Computed values

At the rev-vdW-DF2//r2SCAN+rVV10 level, the reaction Mo(NtBu)2(NMe2)2 → Mo(NtBu)2(NMe2)* + NMe2* (Mo(NtBu)2(NMe2)2 = bis(tert-butylimido)bis(dimethylamido)molybdenum) at a full inhibitor layer of bis(dimethylamino)dimethylsilane (bound by SiMe2(NMe2)2 → SiC6H17N2* + ½ H2; 2.0 per nm²) on bare Mo(110) (1.54 nm² cell) (remark: not checked against measurements; a product has no bond to the surface, and might desorb; the inhibitors move aside, over an unknown barrier) shows a final-state energy with products adsorbed, relative to reactants at infinite separation of 0.05 eV.
According to optB88-vdW//rev-vdW-DF2, the dissociation of adsorbed CH3C(CH3)C(CH3)CH3 into adsorbed CH3C(CH2)C(CH3)CH3 and H on Ru(10-15) (remark: not checked against measurements) has a ΔE of reaction with adsorbates at infinite separation of -0.49 eV.